Computed values

We ran RPBE//rev-vdW-DF2 on N atom adsorbed on Rh(211) at a NH precoverage of 9.4 nm⁻² (1.07 nm² cell) (remark: the same calculation in rev-vdW-DF2 missed its lab check on clean surfaces; the layer rearranges into a higher form than its reference, and a lower one may exist) and found that its formation energy (against NH3(g) and H2(g)) is 2.18 eV and its change in adsorption energy from the clean surface (positive if weaker) is 1.60 eV.